Simulation summary

1. Sr3ZnO4 in Amm2: G0W0+BSE R at 589 nm 11.75 %, index of refraction n for 589 nm light 2.043